{"compound": "Si2GeC", "space_group": "P-4m2", "method": "DFT (LDA)", "remark": "doubtful: the cell and its end members may not have kept one structure", "alloy formation enthalpy from the F-43m parent compounds SiGe and SiC [meV per atom]": 419.2}